DFT results

r²SCAN run on aluminum nitride finished: elastic tensor component C33 = 387.4 GPa, elastic tensor component C44 = 124.0 GPa, ν_VRH = 0.239, empirically estimated Vickers hardness = 20.21 GPa, longitudinal acoustic velocity (polycrystalline average) = 10.92 km s⁻¹, polycrystalline transverse sound velocity = 6.390 km s⁻¹; vs measured: C33 = 395 GPa (wurtzite), C44 = 120 GPa (wurtzite, 300 K), Poisson's ratio = 0.25 (hexagonal, ceramic), Vickers hardness = 1200 kgf/mm² (hexagonal), longitudinal speed of sound = 10127 m/s (wurtzite), transverse speed of sound = 6333 m/s (wurtzite)